Computed values

formula; symmetry; system; functional; remark; result
monoclinic HfO2; P21/c; W on Hf's site next to a vacancy of O, charge +1, spin 1/2, on the O site with 4 Hf at a mean 2.20 Å, about C1 symmetry, nucleus: O with 1 W at 1.94 Å and 2 Hf at 2.13 to 2.16 Å, 1.94 Å from the atom with the most spin; DD-PBE0 on HSE06 geometries; -; "a_iso(¹⁷O) 1.63 MHz; A_dip(¹⁷O) (A∥ = A_iso + 2A_dip) -7.63 MHz; atomic spin population (Voronoi partitioning) 0.053 electrons"
θ-aluminum(III) oxide; -; Ga–F defect pair (Ga_Al–F_O), charge 0, spin 1/2, on the Al site with 4 O at a mean 1.77 Å and the O site with 3 Al at a mean 1.83 Å, about Cs symmetry, nucleus: O with 3 Al at 1.73 to 1.88 Å, 4.11 Å from the atom with the most spin; DFT-HSE06; this charge is never the stable one; "a_iso(¹⁷O) -9.89 MHz; A_dip(¹⁷O) (A∥ = A_iso + 2A_dip) -0.67 MHz; CQ(¹⁷O) 2.66 MHz; quadrupolar asymmetry parameter ηQ 0.21; atomic spin population (Voronoi partitioning) 0.005 electrons; spin-up minus spin-down s occupation in the atom's PAW sphere 0.001 electrons"